DFT results

Compound	Space group	System	Method	Electron band mass [mₑ]
GeSiO4	P2	-1.5% uniaxial strain along [001]	LDA	0.50
CdBiO₂Cl	P2₁/m	+1% uniaxial strain along [001], other dimensions held	PBE+D3	0.67